Computed values

Q: What does PET-MAD-S 1.6 (machine-learned potential) give for WTa3O8 (Pmmm) (+0.8% uniaxial strain along [100])?
A: The volume is 12 Å3/atom.